DFT results

Crystal	Symmetry	System	Functional	Calculated max. energy gap near E_F [eV]	Calculated occupied-unoccupied gap [eV]	experiment
strontium titanium oxide	P4/mbm	hydrogen-on-oxygen substitution (H_O) (site 2 of 2), 1 of 18 replaced	vdW-DF-C09	2.049	0.000	undoped SrTiO3 (cubic perovskite): band gap = 3.25 eV (indirect)